With HISS, we obtain for the (H_i–Vac_O) defect complex in indium gallium zinc oxide (InGaZnO4) [P2/m, #10] (cations ordered, O site, first shell of 1 Ga + 3 In with mean distance 2.15 Å, m_tot = 0 μB at q = +3 and 1 μB at q = +2, metastable (not lowest-energy) state at q = +2) (remark: one charge is never the lowest (negative U); the pair isn't bound at some charges; an unsure charge correction) a mass-weighted structural difference ΔQ = (Σ mi ΔR_i²)^½ between charge states +3 and +2 of 3.83 amu^½ Å and a maximum ionic displacement between the +3 and +2 charge states of 0.20 Å. Calculations on the recoil ejection of Si from the surface of H-passivated Si(111) (one H per top-layer Si) (kick along the outward normal to the Si atom, which has 4 Si-Si bonds to the surface and lies 2.26 Å below the highest atom, 1.15 nm² cell at 0 K) with DFT (r2SCAN) (remark: this method missed its lab check on differences between elements' cohesive energies) yield an energy to remove a neutral Si atom to infinity without relaxation of 9.27 eV. Calculations on a single platinum atom substituted into the palladium lattice 3.9 Å beneath the (100) face with rev-vdW-DF2 (remark: this method missed its lab check on pure metals) yield a Pt-for-Pd substitution energy vs. solid platinum and palladium of -0.10 eV. Calculations on an O vacancy (charge +1; the missing O was bonded to 1 In and 2 Zn; nearest metals Zn at 1.9 Å, In at 2.0 Å, Zn at 2.9 Å, Zn at 3.3 Å and Zn at 3.4 Å) in amorphous oxide of In and Zn in the atomic ratio 1:2 with hybrid DFT (HSE06) (remark: not checked against measurements; a learned potential made the glass; it may ionize in a larger cell) yield a relative energy E_rel (zero at the mean of the two neighboring charge states, positive for a never-stable form) of 0.67 eV. Calculations on the point defect H_i in rutile (TiO2) (charge 0, spin 1/2, about C1 symmetry, nucleus: Ti with 6 O at 1.91 to 2.00 Å, 3.5 Å from the atom with the most spin) with PBEsol on HSE06 geometries (remark: not checked against measurements; the sign means little, as η is near 1) yield a quadrupole coupling constant eQV_zz/h for titanium-47 of -10.8 MHz. With r2SCAN+rVV10//rev-vdW-DF2, we obtain for SiH3 adsorbed on Ni-terminated δ-Ni2Si(100) (axes b < a < c) precovered with 1.9 (EtCp) per nm² (A = 1.57 nm²) (remark: the same calculation in rev-vdW-DF2 missed its lab check on clean surfaces; the clean surface's cell may differ in width) a change in adsorption energy relative to the clean surface (positive = weaker binding) of 0.88 eV. Calculations on a C atom (bonded to 2 H and C, and to N of the surface) of intact adsorbed C2H4 on bare AlN(10-10) (coverage 1.08 per nm²) with HSE06 ΔSCF on r2SCAN+rVV10 geometries (remark: its lab check passed, but had no case like this) yield a C 1s binding energy (referenced to the vacuum level of the adsorbate-free surface, calibrated to one measured line) of 290.06 eV. Calculations on the reaction Si-N + HF → Si-F + H-N of one molecule with one Si-N bond in amorphous SiCN:H dielectric whose H atomic fraction is 21% (represented by Si46N32C26H28) (at one 1.79 Å bond picked for a low product, with the attacked Si bonded to 1 H and 3 N, and the leaving N to 3 Si at angles of 89° and 120° to the bond, at the transition state) with r2SCAN+rVV10 (remark: the glass is a bond-switching model; the highest of 2 saddles) yield an attacked-Si Bader charge of 2.97 e, a Bader effective charge of the departing N atom of -2.29 e, a Bader charge on the F atom of the molecule of -0.80 e and a transferred-H Bader charge of 0.74 e. Calculations on oxygen vacancy near the a-Al2O3/a-InGaZnO4 interface (z = 6.6 Å into amorphous InGaZnO4, with z = 0 at interface 2) with DFT (r2SCAN) (remark: one site in one model; shallow levels aren't counted; a lower structure may be missing) yield a thermodynamically stable charge state for all Fermi levels in the gap of amorphous InGaZnO4 of 2 e. With r2SCAN with semicore states, we obtain for an In atom (bonded to 6 O at 2.11 to 2.44 Å) in amorphous In-Ga oxide (In:Ga = 1:1) (defect-free, quenched sample 4) (remark: such values missed their lab check, which had only other elements; a learned potential made the glass) a C_Q(¹¹⁵In) of 224 MHz. With harmonic transition-state theory on r2SCAN+rVV10//rev-vdW-DF2, we obtain for cleavage of hydrogen from surface-bound AlHCl, with AlCl and H both staying adsorbed, on Al3Ti(110) terminated by aluminum (remark: the same calculation in rev-vdW-DF2 missed its lab check on barriers) a log10(kf/s⁻¹) at 200 °C of 9.5, a log10(kf/s⁻¹) at 300 °C of 10.2, a log10(kf/s⁻¹) at 400 °C of 10.7 and a log10 of the backward rate constant in site⁻¹ s⁻¹ at 300 °C and unit coverages of 10.5. Calculations on the reaction Mg(acac)* + F* + Sn(acac)2(g) → Mg(acac)2* + SnF(acac)(g) at a top Mg atom (originally bonded to 5 F) on MgF2(110) (1.58 nm² cell) with r2SCAN+rVV10 (remark: not checked against measurements; a state may be metastable) yield a reaction energy for uptake of the ligand of -0.01 eV. With DFT (r2SCAN), we obtain for an In atom (bonded to 5 O; 3.99 Å from the defect) at an O vacancy holding two H (charge 0; as two H on metals; the missing O was bonded to 2 In, 1 Ga and 1 Zn; nearest metals Ga at 2.2 Å, Zn at 2.2 Å, In at 2.2 Å, In at 2.3 Å and In at 3.6 Å) in a-In–Ga–Zn–O with cation ratio In:Ga:Zn = 10:1:1 (remark: such values missed their lab check, which had only other elements; a learned potential made the glass) a C_Q(¹¹⁵In) of -332 MHz and an EFG tensor asymmetry of 0.75. Calculations on the point defect K_i in zinc-blende InP [F-43m, #216] with r2SCAN+rVV10 with HSE06 band edges (remark: a lower state may be missing) yield a q_max (stable charge states) of 1 e and a lowest stable net charge of 0.00 e. Calculations on gaseous TiH2Cl2 (name: dichlorodihydridotitanium) with r2SCAN-D4//ωB97X-D3(BJ) (remark: not checked against measurements) yield an ionisation energy (vertical) of 11.26 eV, an adiabatic IP (cation undergoes rearrangement) of 7.92 eV, an EA_v of 1.65 eV, an adiabatic electron affinity (AEA) of 2.06 eV and a vertical photodetachment energy of the anion of 2.30 eV. With TASK, we obtain for the Al-Mo compound Al8Mo3 [C2/m, #12] (remark: not checked against measurements; it has a gap in HSE06, so may be no metal) a spin-summed Fermi surface area of 0.588 Å⁻², a ⟨vF⟩ of 2.62 ×10⁵ m/s and a density of states at the Fermi level of 0.0288 states/(eV atom). With DFT-LDA, we obtain for wurtzite GaN with Lu on 8.33% of the cation sites ((0001) film at +3% biaxial strain, one quasi-random Ga44Lu4N48 cell) (remark: not checked against measurements) a kt² of 7.6 %. Calculations on an O atom (bonded to 1 Ga and 2 Zn; to 1 In, 1 Ga and 2 Zn without the defect; 2.44 Å from the defect) at an O vacancy (charge +2; the missing O was bonded to 4 Zn; nearest metals Zn at 2.0 Å, Zn at 2.1 Å, Zn at 2.2 Å, Zn at 2.8 Å and Zn at 3.3 Å) in a-In–Ga–Zn–O with cation ratio In:Ga:Zn = 1:1:4 with HSE06 on r2SCAN geometries (remark: such values missed their lab check; a learned potential made the glass) yield a ¹⁷O NMR quadrupolar coupling parameter C_Q of 4.11 MHz. Calculations on Al(NMe2)3 adsorbed on Ru(0001), with a quarter layer of O in hcp hollows (2×2) (adsorbed without dissociation, 0.99/nm²) with r2SCAN+rVV10 yield a net QTAIM charge of the adsorbate of 0.60 e and a ΔWF on adsorption of -1.16 eV. With DFT (r2SCAN), we obtain for tetragonal P42/nmc HfO2 co-doped with Nb on 3.12% of cation sites and N on 1.56% of anion sites (no applied stress, one SQS realization with cell contents Hf31NbO63N) (remark: not checked against measurements; the tetragonal cell has distorted in this method) a min(apc, bpc, cpc) of 5.066 Å, an intermediate-length cell edge in the pseudocubic setting of 5.087 Å and a longest cell edge in the pseudocubic setting of 5.215 Å. Calculations on the gas-phase dissociative electron attachment e⁻ + SiMe3(NHMe) → SiMe3 + NHMe⁻ with CCSD(T)//ωB97X-D3(BJ) (remark: not checked against measurements) yield a reaction threshold energy from thermochemistry at 0 K of 3.94 eV. With CCSD(T)//ωB97X-D3(BJ), we obtain for the ZnCl + HCl abstraction channel of the gas-phase H + ZnCl2 reaction (remark: the same calculation in ωB97M-V missed its lab check on activation energies; its basis overbinds saddles with such heavy atoms, so the barrier is probably too low) an enthalpy of the doublet transition state relative to the separated reactants at 298 K of 32.4 kJ mol⁻¹. With LAK on r2SCAN geometries, we obtain for an In atom (bonded to 5 O; 2.95 Å from the defect) at an O vacancy holding two H (charge +2; as one H on metal and a hydroxyl; the missing O was bonded to 4 In; nearest metals In at 2.1 Å, In at 2.5 Å, In at 2.8 Å, In at 2.9 Å and In at 3.5 Å) in a-In2O3 (remark: such values missed their lab check, which had only other elements; a learned potential made the glass) a C_Q(¹¹⁵In) of 276 MHz. Calculations on glide on (111) with slip vector 1/2[1-10] in zinc selenide (ZnSe) [F-43m, #216] (shuffle set, free-electron concentration of 10×10²⁰ cm⁻³) with PBEsol on r2SCAN geometries (remark: not checked against measurements) yield an unstable stacking fault energy γ_usf with in-plane relaxation also allowed of 532 mJ/m².